{"compound": "near-interfacial V_O in model 2 of an amorphous SiO₂/InGaZnO₄ bilayer, both layers amorphous", "system": "at a depth of 2.3 Å in amorphous InGaZnO₄ from interface 1, with 1 Ga, 1 In and 1 Zn nearest neighbors", "method": "HISS", "remark": "one site in one model; one charge is only metastable; the glass itself may hold the carrier; the defect moves or rebonds away from this site; includes a wider rearrangement of the stack; not converged with the cell's size; an unsure charge correction; a lower structure may be missing; the same calculation in HSE06 missed its lab check", "thermodynamic transition level ε(+2/0) relative to the valence band maximum of amorphous InGaZnO₄ [eV]": 3.95}